Computed values

PET-MAD-S 1.6+D3(BJ) (machine-learned potential) run on ordered W0.5Mo0.5S1.5Te0.5 (Cm, no. 8) finished: G_VRH = 32.54 GPa, Young's modulus (Voigt–Reuss–Hill average) = 81.10 GPa, Poisson's ratio (Hill) = 0.246